Calculated properties

When monoclinic In₂Ti₇ScC₄P₂ (Cm) (two dopants in close proximity) is calculated with r2SCAN, the d_min(Sc–Sc) is 3.078 Å. When monoclinic Al₂₅Sc₂Ti₉ (C2) (distant dopant pair) is calculated with r2SCAN, the d_min(Sc–Sc) is 4.844 Å.